First-principles data

| crystal | symmetry | case | method | remark | result |
|---|---|---|---|---|---|
| alpha-aluminum oxide | R-3c | C_Al–Mg_Al, spin-3/2 center with charge +3 and roughly C1 symmetry | PBEsol on HSE06 geometries | the ground state is unsure | net spin on all the Al atoms -0.03 electrons; net spin on all the C atoms 0.01 electrons; net spin on all the Mg atoms 0.00 electrons; net spin on all the O atoms 3.02 electrons |
| wurtzite AlN | P63mc | Y on Al's site next to Y on Al's site, charge -1, spin 1/2, about Cs symmetry | PBEsol on HSE06 geometries | - | net spin on all the Al atoms 0.29 electrons; net spin on all the N atoms 0.33 electrons; net spin on all the Y atoms 0.38 electrons |
| gallium(III) nitride | - | Al_Ga–Ca_Ga, charge state +1, total spin 1, approximate point group C1 | DD-PBE0 on HSE06 geometries | - | net spin on all the Al atoms 0.00 electrons; net spin on all the Ca atoms 0.08 electrons; net spin on all the Ga atoms -0.04 electrons; net spin on all the N atoms 1.96 electrons |
| HfZrO4 | Pc | Al on Hf's site next to Ta on Hf's site, polar orthorhombic phase, Hf and Zr in alternate (001) planes, charge +1, spin 1/2, about C1 symmetry | PBEsol on HSE06 geometries | - | net spin on all the Al atoms -0.01 electrons; net spin on all the Hf atoms -0.01 electrons; net spin on all the O atoms 1.02 electrons; net spin on all the Ta atoms 0.00 electrons; net spin on all the Zr atoms -0.01 electrons |
| rutile titania | - | Al_Ti–Ga_Ti, spin-1/2 center with charge -1 and roughly C1 symmetry | DFT-HSE06 | this charge is never the stable one | net spin on all the Al atoms -0.01 electrons; net spin on all the Ga atoms -0.01 electrons; net spin on all the O atoms 1.04 electrons; net spin on all the Ti atoms -0.03 electrons |
| α-quartz GeO2 | P3121 | Al on Ge's site next to a vacancy of O, charge 0, spin 1/2, about C1 symmetry | DD-PBE0 on HSE06 geometries | - | net spin on all the Al atoms 0.00 electrons; net spin on all the Ge atoms 0.65 electrons; net spin on all the O atoms 0.34 electrons |